First-principles data

Formula  Case  Method  Remark  Quadrupole coupling C_Q of ¹⁷O [MHz]
amorphous InGaZnO4  O atom (bonded to 1 In, 1 Ga and 1 Zn; 2.87 Å from the defect) at an O vacancy holding two H (charge 0; as two H on metals; the missing O was bonded to 2 In, 1 Ga and 1 Zn; nearest metals In at 2.1 Å, Zn at 2.2 Å, Ga at 2.3 Å, In at 2.6 Å and Zn at 3.0 Å)  HSE06 on r2SCAN geometries  such values missed their lab check; a learned potential made the glass  5.55